| Formula | Space group | Method | Photon energy at which an insulator's absorption reaches 5 per μm by DMFT [eV] | Solar absorptance of an insulator's 200 nm film by DMFT [%] | Absorption coefficient at 633 nm by DMFT [per μm] | Reflectance at 633 nm by DMFT [%] | Gap of the paramagnet in DMFT's optics [eV] |
|---|---|---|---|---|---|---|---|
| Ni2Mn3O8 | C2/m | r2SCAN+DMFT at 600 K with no U on the anions | 2.0 | 40 | 5.0 | 23 | 1.6 |